Simulation summary

[HSE06] Ge, (In_Ge + In_Ge) complex, M_tot = 1 μ_B at q = -1, M_tot = 0 μ_B at q = -2 (remark: the pair isn't bound at some charges; such values missed their lab check): relaxation energy in charge state -1, from the equilibrium geometry of charge state -2 = 0.14 eV, electron–phonon coupling strength (Huang–Rhys factor) in charge state -1, from the geometry of charge state -2 = 9.9, energy of the effective phonon mode at charge -1, 1D configuration coordinate for the -1/-2 transition = 14 meV, relaxation energy in charge state -2, from the equilibrium geometry of charge state -1 = 0.16 eV, electron–phonon coupling strength (Huang–Rhys factor) in charge state -2, from the geometry of charge state -1 = 9.7, energy of the effective phonon mode at charge -2, 1D configuration coordinate for the -1/-2 transition = 16 meV
[HSE06] 4H-SiC, (Cl_C + As_Si) complex, C_h plus Si_h, net spin 0 μB at charge +2, 1 μB at charge +1, metastable at charge +2 (remark: depends on the cell's size; such values missed their lab check): relaxation energy in charge state +2, from the equilibrium geometry of charge state +1 = 0.64 eV, electron–phonon coupling strength (Huang–Rhys factor) in charge state +2, from the geometry of charge state +1 = 11, energy of the effective phonon mode at charge +2, 1D configuration coordinate for the +2/+1 transition = 51 meV, relaxation energy in charge state +1, from the equilibrium geometry of charge state +2 = 0.29 eV, electron–phonon coupling strength (Huang–Rhys factor) in charge state +1, from the geometry of charge state +2 = 5.5, energy of the effective phonon mode at charge +1, 1D configuration coordinate for the +2/+1 transition = 43 meV
[DD-r2SCAN] bixbyite Y₂O₃, Zr_Y center, Y sublattice position coordinated by 6 O atoms, mean separation 2.28 Å, total spin magnetization 1 μB (charge state 0), 0 μB (charge state -1), metastable state of the 0 defect (remark: such values missed their lab check): relaxation energy in charge state 0, from the equilibrium geometry of charge state -1 = 1.19 eV, electron–phonon coupling strength (Huang–Rhys factor) in charge state 0, from the geometry of charge state -1 = 33, energy of the effective phonon mode at charge 0, 1D configuration coordinate for the 0/-1 transition = 31 meV, relaxation energy in charge state -1, from the equilibrium geometry of charge state 0 = 1.04 eV, electron–phonon coupling strength (Huang–Rhys factor) in charge state -1, from the geometry of charge state 0 = 32, energy of the effective phonon mode at charge -1, 1D configuration coordinate for the 0/-1 transition = 27 meV
[HISS] Si, (Pt_Si + N_Si) complex, M_tot = 0 μ_B at q = +1, M_tot = 1 μ_B at q = 0 (remark: one charge is never the lowest (negative U); such values missed their lab check): relaxation energy in charge state +1, from the equilibrium geometry of charge state 0 = 0.15 eV, electron–phonon coupling strength (Huang–Rhys factor) in charge state +1, from the geometry of charge state 0 = 7.2, energy of the effective phonon mode at charge +1, 1D configuration coordinate for the +1/0 transition = 21 meV, relaxation energy in charge state 0, from the equilibrium geometry of charge state +1 = 0.14 eV, electron–phonon coupling strength (Huang–Rhys factor) in charge state 0, from the geometry of charge state +1 = 7.1, energy of the effective phonon mode at charge 0, 1D configuration coordinate for the +1/0 transition = 20 meV
[HSE06] zinc-blende InP (F-43m), interstitial P, net spin 1 μB at charge 0 and 0 μB at charge -1 (remark: such values missed their lab check): relaxation energy in charge state 0, from the equilibrium geometry of charge state -1 = 0.34 eV, electron–phonon coupling strength (Huang–Rhys factor) in charge state 0, from the geometry of charge state -1 = 40, energy of the effective phonon mode at charge 0, 1D configuration coordinate for the 0/-1 transition = 8 meV, relaxation energy in charge state -1, from the equilibrium geometry of charge state 0 = 0.32 eV, electron–phonon coupling strength (Huang–Rhys factor) in charge state -1, from the geometry of charge state 0 = 25, energy of the effective phonon mode at charge -1, 1D configuration coordinate for the 0/-1 transition = 12 meV
[r²SCAN] beta-Si3N4 (P63/m), interstitial H next to interstitial H, net spin 1 μB at charge -1 and 0 μB at charge -2, in a metastable form at charge -2 (remark: one charge is never the lowest (negative U); the pair isn't bound at some charges; such values missed their lab check): relaxation energy in charge state -1, from the equilibrium geometry of charge state -2 = 2.01 eV, electron–phonon coupling strength (Huang–Rhys factor) in charge state -1, from the geometry of charge state -2 = 41, energy of the effective phonon mode at charge -1, 1D configuration coordinate for the -1/-2 transition = 45 meV, energy of the effective phonon mode at charge -2, 1D configuration coordinate for the -1/-2 transition = 52 meV, 0 K emission peak width (FWHM) for capture of a VBM hole by the -2 charge state = 0.80 eV
[HSE06] α-quartz GeO2 (P3121), Mg on Ge's site, net spin 0 μB at charge 0 and 1 μB at charge -1, in a metastable form at charge 0 (remark: it has rearranged away from the named sites; a lower electronic state was found; such values missed their lab check): relaxation energy in charge state 0, from the equilibrium geometry of charge state -1 = 2.09 eV
[HISS] corundum (Al₂O₃), Re_Al center, M_tot = 3 μ_B at q = +1, M_tot = 2 μ_B at q = 0 (remark: such values missed their lab check): relaxation energy in charge state +1, from the equilibrium geometry of charge state 0 = 1.14 eV, electron–phonon coupling strength (Huang–Rhys factor) in charge state +1, from the geometry of charge state 0 = 13, energy of the effective phonon mode at charge +1, 1D configuration coordinate for the +1/0 transition = 82 meV, relaxation energy in charge state 0, from the equilibrium geometry of charge state +1 = 1.12 eV, electron–phonon coupling strength (Huang–Rhys factor) in charge state 0, from the geometry of charge state +1 = 13, energy of the effective phonon mode at charge 0, 1D configuration coordinate for the +1/0 transition = 80 meV
[HISS] GaAs, Ga_As center, M_tot = 0 μ_B at q = 0, M_tot = 1 μ_B at q = -1 (remark: the spin is unsure; such values missed their lab check): relaxation energy in charge state 0, from the equilibrium geometry of charge state -1 = 0.32 eV, electron–phonon coupling strength (Huang–Rhys factor) in charge state 0, from the geometry of charge state -1 = 23, energy of the effective phonon mode at charge 0, 1D configuration coordinate for the 0/-1 transition = 13 meV, relaxation energy in charge state -1, from the equilibrium geometry of charge state 0 = 0.61 eV, electron–phonon coupling strength (Huang–Rhys factor) in charge state -1, from the geometry of charge state 0 = 29, energy of the effective phonon mode at charge -1, 1D configuration coordinate for the 0/-1 transition = 21 meV
[r²SCAN] monoclinic ZrO2 (P21/c), Ag on Zr's site, net spin 0 μB at charge -1 and 1 μB at charge -2 (remark: such values missed their lab check): relaxation energy in charge state -1, from the equilibrium geometry of charge state -2 = 0.96 eV, electron–phonon coupling strength (Huang–Rhys factor) in charge state -1, from the geometry of charge state -2 = 27, energy of the effective phonon mode at charge -1, 1D configuration coordinate for the -1/-2 transition = 29 meV, relaxation energy in charge state -2, from the equilibrium geometry of charge state -1 = 1.06 eV, electron–phonon coupling strength (Huang–Rhys factor) in charge state -2, from the geometry of charge state -1 = 33, energy of the effective phonon mode at charge -2, 1D configuration coordinate for the -1/-2 transition = 27 meV
[r2SCAN+rVV10 with HSE06 band edges] 2H-WSe₂ (P6₃/mmc, No. 194), La_W center (remark: the carriers may be the host's own; not converged with the cell's size; unreliable, as a larger cell changes the relaxation energy greatly; this method missed its lab check on levels): lattice relaxation energy for electron capture by the 0 charge state = 0.11 eV
[r²SCAN] diamond (C), (V_C + Mg_C) complex, M_tot = 2 μ_B at q = -2, M_tot = 1 μ_B at q = -3 (remark: an unsure charge correction; such values missed their lab check): relaxation energy in charge state -2, from the equilibrium geometry of charge state -3 = 0.02 eV, electron–phonon coupling strength (Huang–Rhys factor) in charge state -2, from the geometry of charge state -3 = 0.22, energy of the effective phonon mode at charge -2, 1D configuration coordinate for the -2/-3 transition = 100 meV, relaxation energy in charge state -3, from the equilibrium geometry of charge state -2 = 0.02 eV, electron–phonon coupling strength (Huang–Rhys factor) in charge state -3, from the geometry of charge state -2 = 0.22, energy of the effective phonon mode at charge -3, 1D configuration coordinate for the -2/-3 transition = 100 meV